Simulation summary

wurtzite AlN (space group P63mc), Ca on Al's site next to Ge on Al's site, charge +1, spin 1/2, about C1 symmetry, nucleus: Al with 4 N at 1.86 to 1.90 Å, 1.9 Å from the atom with the most spin, the higher in isotropic coupling's size of 2 such; r2SCAN on HSE06 geometries (remark: the isotropic part lacks core polarization); ²⁷Al isotropic hyperfine coupling constant -26.4 MHz; b(²⁷Al) = (A∥ − A_iso)/2 0.55 MHz